Simulation summary

crystal	space group	case	method	remark	result
zinc-blende SiGe	F-43m	ε_[110] = +0.5%, uniaxial	MACE-MPA-0 (machine-learned potential)	-	volume 21.8 Å³/atom
SnNi2Y2	Immm	-	SevenNet-l3i5 (machine-learned potential)	-	formation energy -0.61 eV/atom
Al7P2As5	R3m	-	DFT (PBEsol)	-	formation energy -0.47 eV/atom
CdHgS2	I-42d	-	RS-DDH	-	calculated band gap 1.15 eV
PdSrO3	C2/m	-	r2SCAN+D3(BJ)-ATM	doubtful	electron effective mass 1.40 m_e
Cd2GeSn3Se6	C2/m	-	rev-vdW-DF2	-	volume 26.0 Å³/atom
SrNiSi	P4/nmm	-	PET-OMat-S (machine-learned potential)	-	formation energy -0.49 eV/atom
CdNaCsSe2	I-4m2	-	r2SCANh	-	calculated band gap 2.34 eV
K4CdBi2	R-3m	-	WC	-	electron effective mass 0.18 m_e
InAlSe3	R32	on the lattice of InAlS3	hybrid DFT (HSE06)	-	calculated smallest direct gap 2.343 eV
BiOsBa2O6	R-3	+1.5% [1-100] uniaxial strain, lateral dimensions fixed	SOGGA	not the ground state	magnetic moment 0.30 μB/atom
Al4In2AsP3Sb2	C2	-	PET-MAD-S 1.6 (machine-learned potential)	-	bulk modulus 63 GPa